clean (111) facet of Cu, full inhibitor layer of imidazole (bound by imidazole → C3H3N2* + ½ H2), 1.48 nm² periodic slab, molecular surface concentration 6.1 nm⁻²
functional: r²SCAN+rVV10
mean length of the C-Cu bonds to the surface: 2.06 Å
mean length of the N-Cu bonds to the surface: 2.04 Å
mean Bader charge of a molecule's largest adsorbed fragment: -0.48 e
change in the cell's dipole moment from the uninhibited surface (positive if its positive end points outward): 2.22 e Å